When atomic O adsorbed on Si0.5Ge0.5(100)-(2×1), with one H on each dimer atom (adsorbate density 0.82 nm^-2) is calculated with r²SCAN+rVV10 (remark: one random arrangement of the alloy; a bond of the surface opens), the net Bader charge on the adsorbate is -1.70 e, the vacuum level shift on adsorption is 0.04 eV and the magnitude of the adsorbate's Hirshfeld spin moment is 0.00 μB.
When the gas-phase dissociative electron attachment e⁻ + AlF3(NCMe) → AlF3⁻ + MeCN (NCMe: acetonitrile) is calculated with r²SCAN-D4//ωB97X-D3(BJ) (remark: not checked against measurements), the thermochemical threshold energy at 0 K is 0.33 eV.
When C on Al's site next to a vacancy of Al in α-Al2O3 in R-3c (charge -3, C3 symmetry, local vibrational mode: the 2nd highest of 2) is calculated with PBEsol at r²SCAN's lattice (remark: its lab check passed, but had no case like this), the harmonic wavenumber is 946 cm-1.
We ran LAK on r²SCAN geometries on F-43m 3C-SiC with Sn impurities filling 3.7% of the C sites (N_Sn = 1.8×10²¹ cm⁻³) (neutral dopants on a regular lattice, r2SCAN cell of the dopant-free crystal, SOC off) (remark: not checked against measurements; the valence band edge is ill-defined) and found that its shift on doping of the lowest level into which the valence band edge splits is -0.280 eV, its spectral weight of the lowest level into which the valence band edge splits is 74 %, its shift on doping of the second-lowest level into which the valence band edge splits is 1.544 eV and its spectral weight of the second-lowest level into which the valence band edge splits is 19 %.
When an O atom (in a molecule with no bond to the surface; bonded to H and C; donating an H bond to O) of intact adsorbed acetylacetone (enol) on (101) surface of α-cristobalite SiO2 bearing 2.4 trimethylsiloxy and 2.4 OH groups per square nanometer (0.61 nm⁻² coverage) is calculated with r²SCAN on r²SCAN+rVV10 geometries (remark: one of several forms of this termination; at best metastable, as a reacted form is lower), the Bader charge of O (ground state) is -1.23 e, the Bader charge of O (with the core hole, counting its charge) is -0.74 e and the adsorbate's gain of Bader electrons with the core hole (which overstates the charge transfer) is 0.07.
When the reaction N-H* + Hf(NO3)4 → N-Hf(NO3)3* + HNO3 on AlN(0001) with θ(NH2) = 0.75 and θ(NH3) = 0.25 per top-layer Al atom (surface cell area 1.00 nm²) is calculated with HSE06-D3(BJ)//r²SCAN+rVV10 (remark: r2SCAN+rVV10 missed its lab check on barriers; a higher saddle may lie on the way; the adsorbed molecule has a nearly broken bond; the polar slab has an unscreened field), the activation barrier (from the adsorbed state) is 2.10 eV.
We ran transition-state theory on ωB97M-V//PBE0-D3(BJ) on the gas-phase reaction SiH2Cl2 → SiHCl + HCl (remark: not checked against measurements) and found that its log10 of the high-pressure rate constant in s⁻¹ (200 °C) is -18.5, its log10 of the high-pressure rate constant in s⁻¹ (300 °C) is -12.8 and its log10 of the high-pressure rate constant in s⁻¹ (400 °C) is -8.7.
We ran optB88-vdW//rev-vdW-DF2 on C2 adsorbed on Ru(0001) precovered with 7.9 CO per nm² (1.02 nm² cell) (remark: the same calculation in rev-vdW-DF2 missed its lab check on clean surfaces) and found that its formation energy (against CH4(g) and H2(g)) is 3.63 eV and its change in adsorption energy from the clean surface (positive if weaker) is 0.59 eV.
When HfCl4 on O-terminated TiN(111), with 1 ML O in the next-layer N sites and 1/3 of the O atoms capped by H (adsorbed as the whole molecule, 1.08 per square nanometre) is calculated with r²SCAN+rVV10 (remark: an idealized termination), the deformation energy of the surface is 0.68 eV, the deformation energy of the adsorbate is 2.58 eV, the interaction energy of the deformed adsorbate and surface is -4.64 eV, the nonlocal dispersion term of the adsorption energy is -0.58 eV, the zero-point energy change on adsorption is 0.02 eV and the highest harmonic wavenumber of the adsorbate is 363 cm-1.
When the reaction BCl3(g) + H* → BCl2* + HCl(g) (exchange with a surface group; the two bonds swap partners) at a surface Si atom on H-passivated Si(110) (1.25 nm² supercell) is calculated with transition-state theory on ωB97M-V//r²SCAN+rVV10 (remark: not checked against measurements), the log10 of the rate constant of crossing the barrier in s⁻¹ (from the adsorbed state, 800 °C) is 2.0.
When the reaction MoO2(acac)2(g) + CH3CH2OH(g) → Mo(s) + 5 CH2CHOH(g) + 2 CO(g) (acac: acetylacetonate) is calculated with ωB97M-V with measured sublimation enthalpies (remark: this method missed its lab check), the reaction enthalpy at 298 K is 5.77 eV.
When the Si adatom on Rh/Si-terminated MnP-type RhSi(010) (ideal cut) is calculated with RPBE + transition-state theory with r²SCAN vibrations (remark: the same calculation in r2SCAN missed its lab check on pure metals' adatoms), the log10 of the defect's own diffusion coefficient in cm²/s at 300 °C (along [100]) is -10.7, the log10 of the surface mass-transport diffusivity δD in cm³/s at 100 °C (along [100], stoichiometric crystal) is -27.3, the log10 of the surface mass-transport diffusivity δD in cm³/s at 300 °C (along [100], stoichiometric crystal) is -21.3 and the log10 of the surface mass-transport diffusivity δD in cm³/s at 400 °C (along [100], stoichiometric crystal) is -19.7.
We ran RPBE//rev-vdW-DF2 on the reaction AlH* → Al* + H* on Ir(111) (remark: an earlier saddle may be higher) and found that its activation barrier from the adsorbed reactant is 0.30 eV.
When the reaction [C5H9O2]* + HfCp(NMe2)3 → NMe2* + [C5H9O2]Hf(C5H5)(NMe2)2* (HfCp(NMe2)3 = (cyclopentadienyl)tris(dimethylamido)hafnium) at a full inhibitor layer of pivalic acid (bound by tBuCOOH → C5H9O2* + ½ H2; 3.4 per nm²) on clean Cu(111) surface (lateral cell area 1.48 nm², under 10 Pa of gas) is calculated with transition-state theory on rev-vdW-DF2//r²SCAN+rVV10 (remark: not checked against measurements; a higher saddle may lie on the way; a surface atom is drawn up, over an unknown barrier; an unconfirmed saddle; with estimated vibrations), the log10 of the net rate per site in s⁻¹, ignoring competing reactions (150 °C) is -26.1, the log10 of the net rate per site in s⁻¹, ignoring competing reactions (250 °C) is -21.6 and the log10 of the net rate per site in s⁻¹, ignoring competing reactions (350 °C) is -18.5.
When NbF5 in C2/m is calculated with rev-vdW-DF2 (remark: not checked against measurements; has imaginary modes), the formation energy is -3.18 eV per atom. Measurements on it find a formation enthalpy of -432 kcal/mol (298 K).
We ran one-shot HSE06 on r²SCAN+rVV10 orbitals and geometries on a free-standing (001) film of 6 cation layers cut from monoclinic (P21/c) HfO2 (1×2 cell, bare) (remark: not checked against measurements) and found that its surface energy (mean of both faces) is 1.51 J/m² and its energy relative to the bulk monoclinic (P21/c) phase is 413.3 meV per cation.
We ran ωB97X-D3(BJ) on gaseous MoCp(OH)⁻ (doublet, anion of: (cyclopentadienyl)(hydroxo)molybdenum) and found that its shortest Mo-C distance (center to ligand) is 2.165 Å, its longest Mo-C distance (center to ligand) is 2.347 Å, its Mo-O distance is 1.920 Å and its Cp-Mo-O angle is 173 degrees.
We ran hybrid DFT (HSE06) on wurtzite AlN with Mg on 33.3% of the cation sites and V on 16.7% of the cation sites (stress-free, one quasi-random Al24Mg16V8N48 cell) (remark: this method missed its lab check) and found that its calculated band gap (counting any defect levels) is 1.70 eV.
When Ge on Y's site in orthorhombic YF3 in Pnma is calculated with DFT (r2SCAN), the Bader charge of the Ge atom (defect charge +1) is 2.81 e, the Bader charge of the Ge atom (defect charge -1) is 1.60 e, the Bader charge of the Ge atom (defect charge -2) is 0.92 e and the Bader charge of the Ge atom (defect charge -3) is 0.40 e.
We ran ωB97M-V//ωB97X-D3(BJ) on the gas-phase dissociative electron attachment e⁻ + GaMe(NMe2) → Ga(NMe2) + CH3⁻ (remark: not checked against measurements) and found that its thermochemical threshold energy at 0 K is 1.01 eV.
We ran r²SCAN+rVV10//rev-vdW-DF2 on an atomic O adlayer on the Sc/Si-terminated ScSi(010) surface (c < a < b) (supercell area of 1.16 nm²) (remark: not checked against measurements; the surface itself rearranges; the program warned about an electronic state) and found that its mean formation energy per adsorbate (14.6 per nm², against O2(g)) is -4.42 eV.
We ran PBE0-D3(BJ)/SMD//B3LYP-D4 on the cleavage of the In–As bond by HF in water for the InCl2(H2O)-AsH2 cluster model of InAs (3 additional explicit water molecules, 1 M etchant, pathway in which the metal first binds the incoming group) (remark: this method missed its lab check; the metal has fewer neighbors than in many solids, so may react far more easily than its film; the metal may hold too few waters; ωB97M-V's barriers on metals are below measured ones) and found that its Gibbs energy barrier at 25 °C (largest rise from the reactants or any minimum reached first) is 59.0 kJ/mol and its log10 of the Eyring rate per bond in s⁻¹ (25 °C, 1 mol/L of etchant) is 2.5.
We ran rev-vdW-DF2//r²SCAN+rVV10 on Pt(MeCp)Me3 adsorbed on fluorinated wurtzite ZnO(10-10), with 11.9 F per nm² (adsorbed as the whole molecule, 0.75 per square nanometre) (remark: not checked against measurements; the surface is metastable, as it has a lower form; a bond of the surface opens) and found that its adsorption energy (negative if bound) is -0.82 eV.
When the aqueous oxidation of the Ge-Ge bond of Ge(GeH3)2(OH)-GeH3 (a cluster model of germanium) by HO2⁻ (3 further explicit waters, etchant at 1 mol/L, an alternative to the lowest path found, multistep oxidation) is calculated with r²SCAN-D4/SMD//B3LYP-D4 (remark: this method missed its lab check; rough, as a constrained structure stands in for a saddle; ωB97M-V's barriers for Ge and SiGe are far above those from measured etch rates), the Gibbs energy barrier at 25 °C (largest rise from the reactants or any minimum reached first) is 38.5 kJ/mol.
When an O atom (bonded to 1 In, 1 Ga and 1 Zn; 2.87 Å from the defect) at an O vacancy (charge 0; the missing O was bonded to 1 Ga and 2 Zn; nearest metals Ga at 1.5 Å, Zn at 1.5 Å, Zn at 2.2 Å, Ga at 3.2 Å and Ga at 3.6 Å) in non-crystalline InGaZnO4 is calculated with LAK on r²SCAN geometries (remark: such values missed their lab check; a learned potential made the glass), the quadrupole coupling C_Q of ¹⁷O is 4.74 MHz.
We ran scalar-relativistic r²SCAN on an isolated pair of neutral Cd and Au atoms (lowest electronic state found) and found that its highest occupied orbital energy (1.5 Å apart) is -3.95 eV, its highest occupied orbital energy (1.6 Å apart) is -4.16 eV, its highest occupied orbital energy (1.8 Å apart) is -4.44 eV, its highest occupied orbital energy (2 Å apart) is -4.65 eV, its highest occupied orbital energy (2.2 Å apart) is -4.83 eV and its highest occupied orbital energy (2.4 Å apart) is -4.97 eV.
We ran a collision-limit estimate on PBE0-D3(BJ) on the gas-phase reaction CoCp(CO)(NH3) → CoCp(NH3) + CO (remark: not checked against measurements; a ground state's spin is unsure) and found that its log10 of an upper bound on the high-pressure rate constant in s⁻¹ (200 °C) is 3.3, its log10 of an upper bound on the high-pressure rate constant in s⁻¹ (300 °C) is 5.7 and its log10 of an upper bound on the high-pressure rate constant in s⁻¹ (400 °C) is 7.4.
We ran B2GP-PLYP-D3(BJ)//ωB97X-D3(BJ) on the unimolecular decomposition of CoH(CO)3(g) to Co(CO)3(g) and H(g) (remark: not checked against measurements; the double hybrid and the other functionals disagree; spin-contaminated) and found that its bond dissociation energy at 0 K is 3.47 eV.
When the gas-phase reaction Rh(MeCp)(C2H4)2 + NH3 → Rh(NH2)(C2H4)2 + MeCpH is calculated with r²SCAN-D4//PBE0-D3(BJ) (remark: not checked against measurements; the saddle lies below the separated products; the barrier from the reactants' complex may be much higher), the activation enthalpy at 298 K (one step, from separated reactants) is 137.7 kJ/mol.
When a silicon vacancy in cubic OsSi in Pm-3m is calculated with PBEsol + dilute-defect thermodynamics (remark: the same calculation in r2SCAN missed its lab check on diffusion in compounds; uses lower magnetic states in which it wasn't relaxed), the effective (Arrhenius) formation energy at 300 °C (stoichiometric crystal) is 1.19 eV, the effective (Arrhenius) formation energy at 300 °C (0.2 at.% excess Os) is 0.00 eV and the effective (Arrhenius) formation energy at 300 °C (0.2 at.% excess Si) is 2.38 eV.
We ran HSE06-D3(BJ)//r²SCAN+rVV10 on the reaction Zr(HCOO)4* → Zr vacancy + Zr(HCOO)4(g) at a top Zr atom (originally bonded to already come out onto the surface, 6.4 Å from its site, and has 6 F) on fluorinated (-111) facet of m-ZrO2 carrying 18.0 F per square nanometre (after surface restructuring, in a cell of 1.33 nm²) (remark: not checked against measurements; includes a rearrangement of the surface; the surface has many rebuilt forms, and lower ones may exist; the surface is metastable, as it has a lower form) and found that its desorption energy of the etch product is 3.97 eV.
We ran r²SCAN+rVV10 in VASP on HfCp2Cl2 adsorbed on bare W(110) (adsorbed as the whole molecule, 0.88 per square nanometre) (remark: this method missed its lab check; at best metastable, as a reacted form is lower in r2SCAN+rVV10) and found that its adsorption energy (negative if bound) is -2.28 eV.